DFT results

- (010) NaO<sub>3</sub> surface (space group Imm2), film 13.5 angstroms in thickness: vdW-DF (remark: doubtful: it includes the strain energy of another functional's geometry) surface energy 0.69 J/m2
- (110) LaScPd<sub>2</sub> surface (space group P4/mmm), film 9.5 angstroms in thickness: PBEsol surface energy 0.97 J/m2
- LaRhGeO (space group P4/nmm), (100) surface, 6.2 Å film: GAM (remark: doubtful: it includes the strain energy of another functional's geometry) surface energy 1.03 J/m2
- (101) Sn<sub>4</sub>SbAs<sub>2</sub> surface (space group I-42m), film 5.2 angstroms in thickness: LDA (remark: doubtful: it includes the strain energy of another functional's geometry) surface energy 0.62 J/m2